Formula	System	Functional	Remark	Result
clean W(110)	inhibitor layer of HCOOH (bound by HCOOH → CHO2* + ½ H2), 1.48 nm² periodic slab model	rev-vdW-DF2//r2SCAN+rVV10	r2SCAN+rVV10 missed its lab check on layers' densities and losses; its electronic state is in doubt; the full layer is bonded otherwise than a lone molecule	stepwise reaction energy per added molecule for a coverage increase from 6.7 to 7.4 molecules/nm² -0.91 eV; stepwise reaction energy per added molecule for a coverage increase from 7.4 to 8.1 molecules/nm² -0.02 eV
bare Ru(0001)	ordered monolayer of the alkyne C14H26 (R-C≡CH → RCC* + ½ H2, R = dodecyl)	r2SCAN+rVV10 on rev-vdW-DF2 geometries	not checked against measurements; a small difference, which magnifies errors	reaction energy ΔEr per molecule inserted into the monolayer (from 3.97 to 4.54 molecules/nm², negative if downhill) -2.6 eV; reaction energy ΔEr per molecule inserted into the monolayer (from 4.54 to 5.29 molecules/nm², negative if downhill) -3.1 eV
amorphous Al2O3 surface bearing 7.2 OH groups per nm²	inhibitor layer of isopropanol (bound by iPrOH + OH* → C3H7O* + H2O), 1.11 nm² periodic slab model	ωB97M-V//r2SCAN+rVV10	r2SCAN+rVV10 missed its lab check on layers' densities and losses; one patch of a glass that a learned potential made; the slab has a lower form	stepwise reaction energy per added molecule for a coverage increase from 0 to 0.9 molecules/nm² -0.35 eV; stepwise reaction energy per added molecule for a coverage increase from 0.9 to 1.8 molecules/nm² -0.24 eV; stepwise reaction energy per added molecule for a coverage increase from 1.8 to 2.7 molecules/nm² -0.29 eV; stepwise reaction energy per added molecule for a coverage increase from 2.7 to 3.6 molecules/nm² -0.18 eV; stepwise reaction energy per added molecule for a coverage increase from 3.6 to 4.5 molecules/nm² 0.26 eV
bare monoclinic HfO2(001)	ordered monolayer of the thiol C6H6S (R-SH → RS* + H*, R = phenyl, H* on a surface anion)	optB88-vdW on rev-vdW-DF2 geometries	not checked against measurements; a small difference, which magnifies errors; at one density or more, includes a rearrangement of the surface	reaction energy ΔEr per molecule inserted into the monolayer (from 2.53 to 3.79 molecules/nm², negative if downhill) -1.4 eV
clean Cu(111)	ordered monolayer of the thiol C11H22S (R-SH → RS* + ½ H2, R = undec-10-enyl)	r2SCAN+rVV10 on rev-vdW-DF2 geometries	not checked against measurements; without the metal adatoms that real thiolates bind; a small difference, which magnifies errors	reaction energy ΔEr per molecule inserted into the monolayer (from 3.64 to 4.55 molecules/nm², negative if downhill) -1.7 eV; reaction energy ΔEr per molecule inserted into the monolayer (from 4.55 to 5.21 molecules/nm², negative if downhill) -2.6 eV
hydroxylated (0001) surface of α-quartz SiO2 (geminal silanols, 9.7 OH/nm²)	ordered monolayer of the aminosilane C15H35NSi (O-H* + R-SiMe2(NMe2) → O-SiMe2R* + HNMe2, R = undecyl)	BEEF-vdW on rev-vdW-DF2 geometries	not checked against measurements; a small difference, which magnifies errors	reaction energy ΔEr per molecule inserted into the monolayer (from 1.95 to 2.44 molecules/nm², negative if downhill) -0.4 eV; reaction energy ΔEr per molecule inserted into the monolayer (from 2.44 to 3.25 molecules/nm², negative if downhill) 1.1 eV